Calculated properties

Q: What does r2SCAN+rVV10 give for cesium sulfide (P3̄m1)?
A: The net magnetic moment μ is 0.0 μB/atom.